DFT results

free pair of neutral cesium and hafnium atoms, lowest state found, E(AB) − E(A) − E(B) by scalar-relativistic MP2 (remark: not checked against measurements) => energy relative to the separated atoms at R = 0.4 Å 8459.9 eV, energy relative to the separated atoms at R = 0.8 Å 773.6 eV, energy relative to the separated atoms at R = 0.9 Å 482.3 eV, energy relative to the separated atoms at R = 1 Å 312.1 eV, energy relative to the separated atoms at R = 1.1 Å 205.9 eV
free pair of neutral fluorine and sulfur atoms, lowest state found, E(AB) − E(A) − E(B) by scalar-relativistic MP2 (remark: not checked against measurements) => energy relative to the separated atoms at R = 0.35 Å 951.8 eV, energy relative to the separated atoms at R = 0.4 Å 683.2 eV, energy relative to the separated atoms at R = 0.45 Å 509.4 eV, energy relative to the separated atoms at R = 0.5 Å 392.7 eV, energy relative to the separated atoms at R = 0.6 Å 237.8 eV, energy relative to the separated atoms at R = 0.7 Å 132.3 eV
free pair of neutral copper and niobium atoms, lowest state found, E(AB) − E(A) − E(B) by scalar-relativistic ωB97M-V (remark: not checked against measurements) => energy relative to the separated atoms at R = 2.2 Å -1.352 eV
free pair of neutral phosphorus and niobium atoms, lowest state found, E(AB) − E(A) − E(B) by scalar-relativistic Hartree-Fock (remark: not checked against measurements) => energy relative to the separated atoms at R = 0.5 Å 1179.9 eV, energy relative to the separated atoms at R = 0.6 Å 671.8 eV, energy relative to the separated atoms at R = 0.7 Å 417.1 eV, energy relative to the separated atoms at R = 0.8 Å 271.5 eV, energy relative to the separated atoms at R = 0.9 Å 178.3 eV, energy relative to the separated atoms at R = 1 Å 116.0 eV
free pair of neutral argon and manganese atoms, lowest state found, E(AB) − E(A) − E(B) by scalar-relativistic r²SCAN (remark: not checked against measurements) => energy relative to the separated atoms at R = 1.1 Å 48.72 eV, energy relative to the separated atoms at R = 1.2 Å 33.17 eV, energy relative to the separated atoms at R = 1.3 Å 22.80 eV, energy relative to the separated atoms at R = 1.4 Å 15.80 eV, energy relative to the separated atoms at R = 1.5 Å 11.10 eV, energy relative to the separated atoms at R = 1.6 Å 7.606 eV
an isolated pair of neutral Cs and Hg atoms, lowest electronic state found, relative to the separate atoms by scalar-relativistic ωB97M-V (remark: not checked against measurements) => energy relative to the separated atoms at R = 1.5 Å 48.88 eV, energy relative to the separated atoms at R = 1.6 Å 34.10 eV, energy relative to the separated atoms at R = 1.8 Å 17.24 eV, energy relative to the separated atoms at R = 2 Å 9.162 eV, energy relative to the separated atoms at R = 2.2 Å 5.072 eV, energy relative to the separated atoms at R = 2.4 Å 2.887 eV
free pair of neutral sulfur and zinc atoms, lowest state found, E(AB) − E(A) − E(B) by scalar-relativistic CCSD(T) (remark: not checked against measurements) => energy relative to the separated atoms at R = 1.8 Å -0.530 eV, energy relative to the separated atoms at R = 2 Å -1.257 eV
an isolated pair of neutral He and F atoms, lowest electronic state found, relative to the separate atoms by scalar-relativistic Hartree-Fock (remark: not checked against measurements) => energy relative to the separated atoms at R = 0.6 Å 25.40 eV, energy relative to the separated atoms at R = 0.7 Å 17.25 eV, energy relative to the separated atoms at R = 0.8 Å 12.96 eV, energy relative to the separated atoms at R = 0.9 Å 9.255 eV, energy relative to the separated atoms at R = 1 Å 6.389 eV, energy relative to the separated atoms at R = 1.1 Å 4.376 eV
free pair of neutral indium and tungsten atoms, lowest state found, E(AB) − E(A) − E(B) by scalar-relativistic CCSD(T) (remark: not checked against measurements; lacks spin-orbit coupling, which matters here) => energy relative to the separated atoms at R = 2 Å 3.485 eV, energy relative to the separated atoms at R = 2.2 Å 0.330 eV, energy relative to the separated atoms at R = 2.4 Å -1.262 eV, energy relative to the separated atoms at R = 2.6 Å -1.870 eV
free pair of neutral lithium and selenium atoms, lowest state found, E(AB) − E(A) − E(B) by scalar-relativistic PBE0 (remark: not checked against measurements) => energy relative to the separated atoms at R = 0.1 Å 7175.9 eV, energy relative to the separated atoms at R = 0.125 Å 4988.3 eV, energy relative to the separated atoms at R = 0.15 Å 3616.4 eV, energy relative to the separated atoms at R = 0.2 Å 2060.3 eV, energy relative to the separated atoms at R = 0.25 Å 1278.4 eV, energy relative to the separated atoms at R = 0.3 Å 852.9 eV
free pair of neutral rhodium and palladium atoms, lowest state found, E(AB) − E(A) − E(B) by scalar-relativistic r²SCAN (remark: not checked against measurements) => energy relative to the separated atoms at R = 1.4 Å 30.17 eV, energy relative to the separated atoms at R = 1.5 Å 18.11 eV, energy relative to the separated atoms at R = 1.6 Å 10.40 eV, energy relative to the separated atoms at R = 1.8 Å 2.251 eV, energy relative to the separated atoms at R = 2 Å -0.764 eV, energy relative to the separated atoms at R = 2.2 Å -1.608 eV
free pair of neutral scandium and yttrium atoms, lowest state found, E(AB) − E(A) − E(B) by scalar-relativistic MP2 (remark: not checked against measurements; less sure, as one determinant describes the pair poorly) => energy relative to the separated atoms at R = 2.4 Å 0.359 eV
free pair of neutral lithium and barium atoms, lowest state found, E(AB) − E(A) − E(B) by scalar-relativistic ωB97M-V (remark: not checked against measurements) => energy relative to the separated atoms at R = 0.1 Å 11098.4 eV, energy relative to the separated atoms at R = 0.125 Å 7683.5 eV, energy relative to the separated atoms at R = 0.15 Å 5623.6 eV, energy relative to the separated atoms at R = 0.2 Å 3320.0 eV, energy relative to the separated atoms at R = 0.25 Å 2093.9 eV, energy relative to the separated atoms at R = 0.3 Å 1389.3 eV
an isolated pair of neutral Mn and Ir atoms, lowest electronic state found, relative to the separate atoms by scalar-relativistic MP2 (remark: not checked against measurements; lacks spin-orbit coupling, which matters here) => energy relative to the separated atoms at R = 1 Å 137.6 eV, energy relative to the separated atoms at R = 1.1 Å 81.49 eV, energy relative to the separated atoms at R = 1.2 Å 47.24 eV, energy relative to the separated atoms at R = 1.3 Å 26.28 eV, energy relative to the separated atoms at R = 2 Å -0.900 eV
free pair of neutral zirconium and thallium atoms, lowest state found, E(AB) − E(A) − E(B) by scalar-relativistic MP2 (remark: not checked against measurements; lacks spin-orbit coupling, which matters here) => energy relative to the separated atoms at R = 1.1 Å 181.0 eV, energy relative to the separated atoms at R = 1.2 Å 119.9 eV, energy relative to the separated atoms at R = 1.3 Å 80.66 eV, energy relative to the separated atoms at R = 1.4 Å 54.76 eV, energy relative to the separated atoms at R = 1.5 Å 37.40 eV, energy relative to the separated atoms at R = 1.6 Å 25.50 eV
free pair of neutral carbon and xenon atoms, lowest state found, E(AB) − E(A) − E(B) by scalar-relativistic r²SCAN (remark: not checked against measurements) => energy relative to the separated atoms at R = 0.45 Å 942.9 eV, energy relative to the separated atoms at R = 0.5 Å 706.8 eV, energy relative to the separated atoms at R = 0.6 Å 409.6 eV, energy relative to the separated atoms at R = 0.7 Å 250.1 eV, energy relative to the separated atoms at R = 0.8 Å 161.9 eV, energy relative to the separated atoms at R = 0.9 Å 108.0 eV
free pair of neutral scandium and manganese atoms, lowest state found, E(AB) − E(A) − E(B) by scalar-relativistic CCSD(T) (remark: not checked against measurements) => energy relative to the separated atoms at R = 1.2 Å 20.76 eV, energy relative to the separated atoms at R = 1.3 Å 12.23 eV, energy relative to the separated atoms at R = 2 Å 1.153 eV
free pair of neutral magnesium and antimony atoms, lowest state found, E(AB) − E(A) − E(B) by scalar-relativistic ωB97M-V (remark: not checked against measurements; the basis may hold a barely bound electron too tightly) => energy relative to the separated atoms at R = 0.4 Å 2202.5 eV
free pair of neutral nitrogen and germanium atoms, lowest state found, E(AB) − E(A) − E(B) by scalar-relativistic r²SCAN (remark: not checked against measurements) => energy relative to the separated atoms at R = 0.125 Å 10632.9 eV, energy relative to the separated atoms at R = 0.15 Å 7654.5 eV, energy relative to the separated atoms at R = 0.2 Å 4348.9 eV, energy relative to the separated atoms at R = 0.25 Å 2732.7 eV, energy relative to the separated atoms at R = 0.3 Å 1852.6 eV, energy relative to the separated atoms at R = 0.35 Å 1283.0 eV
an isolated pair of neutral Mg and Bi atoms, lowest electronic state found, relative to the separate atoms by scalar-relativistic LDA (remark: not checked against measurements; lacks spin-orbit coupling, which matters here) => energy relative to the separated atoms at R = 1.6 Å 12.07 eV, energy relative to the separated atoms at R = 1.8 Å 5.233 eV, energy relative to the separated atoms at R = 2 Å 1.739 eV, energy relative to the separated atoms at R = 2.2 Å 0.041 eV, energy relative to the separated atoms at R = 2.4 Å -0.669 eV, energy relative to the separated atoms at R = 2.6 Å -0.845 eV
an isolated pair of neutral Al atoms, lowest electronic state found, relative to the separate atoms by scalar-relativistic LDA (remark: not checked against measurements) => energy relative to the separated atoms at R = 0.35 Å 1110.9 eV, energy relative to the separated atoms at R = 0.4 Å 810.7 eV, energy relative to the separated atoms at R = 0.45 Å 618.5 eV, energy relative to the separated atoms at R = 0.5 Å 489.1 eV, energy relative to the separated atoms at R = 0.6 Å 287.8 eV, energy relative to the separated atoms at R = 0.7 Å 168.9 eV
free pair of neutral phosphorus and rubidium atoms, lowest state found, E(AB) − E(A) − E(B) by scalar-relativistic PBE0 (remark: not checked against measurements) => energy relative to the separated atoms at R = 1.8 Å 4.637 eV, energy relative to the separated atoms at R = 2 Å 2.166 eV, energy relative to the separated atoms at R = 2.2 Å 0.976 eV, energy relative to the separated atoms at R = 2.4 Å -0.194 eV, energy relative to the separated atoms at R = 2.6 Å -0.778 eV
free pair of neutral iodine and platinum atoms, lowest state found, E(AB) − E(A) − E(B) by scalar-relativistic CCSD(T) (remark: not checked against measurements; lacks spin-orbit coupling, which matters here) => energy relative to the separated atoms at R = 2 Å -0.112 eV, energy relative to the separated atoms at R = 2.2 Å -2.282 eV
an isolated pair of neutral H and P atoms, lowest electronic state found, relative to the separate atoms by scalar-relativistic Hartree-Fock (remark: not checked against measurements) => energy relative to the separated atoms at R = 0.25 Å 253.6 eV, energy relative to the separated atoms at R = 0.3 Å 179.8 eV, energy relative to the separated atoms at R = 0.35 Å 133.7 eV, energy relative to the separated atoms at R = 0.4 Å 102.1 eV, energy relative to the separated atoms at R = 0.45 Å 78.96 eV, energy relative to the separated atoms at R = 0.5 Å 61.16 eV
an isolated pair of neutral Xe atoms, lowest electronic state found, relative to the separate atoms by scalar-relativistic CCSD(T) (remark: the same calculation in r2SCAN missed its lab check on noble gases' repulsion below 80 eV) => energy relative to the separated atoms at R = 1.4 Å 94.19 eV, energy relative to the separated atoms at R = 1.5 Å 69.77 eV, energy relative to the separated atoms at R = 1.6 Å 52.18 eV, energy relative to the separated atoms at R = 1.8 Å 30.62 eV, energy relative to the separated atoms at R = 2 Å 18.01 eV, energy relative to the separated atoms at R = 2.2 Å 10.50 eV
free pair of neutral argon and lutetium atoms, lowest state found, E(AB) − E(A) − E(B) by scalar-relativistic Hartree-Fock (remark: not checked against measurements) => energy relative to the separated atoms at R = 0.3 Å 7451.2 eV, energy relative to the separated atoms at R = 0.35 Å 4969.5 eV, energy relative to the separated atoms at R = 0.4 Å 3436.6 eV, energy relative to the separated atoms at R = 0.45 Å 2416.0 eV, energy relative to the separated atoms at R = 0.5 Å 1724.1 eV, energy relative to the separated atoms at R = 0.6 Å 939.8 eV
free pair of neutral nickel and tellurium atoms, lowest state found, E(AB) − E(A) − E(B) by scalar-relativistic PBE0 (remark: not checked against measurements) => energy relative to the separated atoms at R = 1.3 Å 37.78 eV, energy relative to the separated atoms at R = 1.4 Å 22.92 eV, energy relative to the separated atoms at R = 1.5 Å 13.38 eV, energy relative to the separated atoms at R = 1.6 Å 7.215 eV, energy relative to the separated atoms at R = 1.8 Å 0.684 eV, energy relative to the separated atoms at R = 2 Å -1.830 eV
free pair of neutral rhenium and bismuth atoms, lowest state found, E(AB) − E(A) − E(B) by scalar-relativistic ωB97M-V (remark: not checked against measurements; lacks spin-orbit coupling, which matters here) => energy relative to the separated atoms at R = 1.2 Å 155.4 eV, energy relative to the separated atoms at R = 1.3 Å 102.8 eV, energy relative to the separated atoms at R = 1.4 Å 68.54 eV, energy relative to the separated atoms at R = 1.5 Å 46.18 eV, energy relative to the separated atoms at R = 1.6 Å 30.33 eV, energy relative to the separated atoms at R = 1.8 Å 11.67 eV
free pair of neutral aluminum and cadmium atoms, lowest state found, E(AB) − E(A) − E(B) by scalar-relativistic LDA (remark: not checked against measurements) => energy relative to the separated atoms at R = 0.2 Å 11122.0 eV, energy relative to the separated atoms at R = 0.25 Å 6830.5 eV, energy relative to the separated atoms at R = 0.3 Å 4513.9 eV, energy relative to the separated atoms at R = 0.35 Å 3146.5 eV, energy relative to the separated atoms at R = 0.4 Å 2232.4 eV, energy relative to the separated atoms at R = 0.45 Å 1601.4 eV
free pair of neutral lithium and magnesium atoms, lowest state found, E(AB) − E(A) − E(B) by scalar-relativistic r²SCAN (remark: not checked against measurements) => energy relative to the separated atoms at R = 2 Å 1.220 eV, energy relative to the separated atoms at R = 2.2 Å 0.504 eV, energy relative to the separated atoms at R = 2.4 Å 0.067 eV, energy relative to the separated atoms at R = 2.6 Å -0.178 eV
an isolated pair of neutral F and Te atoms, lowest electronic state found, relative to the separate atoms by scalar-relativistic PBE0 (remark: not checked against measurements) => energy relative to the separated atoms at R = 0.5 Å 923.4 eV, energy relative to the separated atoms at R = 0.6 Å 521.2 eV, energy relative to the separated atoms at R = 0.7 Å 313.5 eV, energy relative to the separated atoms at R = 0.8 Å 197.2 eV, energy relative to the separated atoms at R = 0.9 Å 124.1 eV, energy relative to the separated atoms at R = 1 Å 74.56 eV
an isolated pair of neutral Sc and Cs atoms, lowest electronic state found, relative to the separate atoms by scalar-relativistic r²SCAN (remark: not checked against measurements) => energy relative to the separated atoms at R = 0.25 Å 11583.4 eV, energy relative to the separated atoms at R = 0.3 Å 7455.6 eV, energy relative to the separated atoms at R = 0.35 Å 5038.8 eV, energy relative to the separated atoms at R = 0.4 Å 3552.8 eV, energy relative to the separated atoms at R = 0.45 Å 2593.0 eV, energy relative to the separated atoms at R = 0.5 Å 1923.2 eV